Simulation summary

[DFT-r2SCAN] WTeMo2O12 (space group Imm2, no. 44) (remark: doubtful: it includes the strain energy of another functional's geometry): WMoO6–TeMoO6 mixing energy (Imma endmembers as reference) = 1.688 meV per atom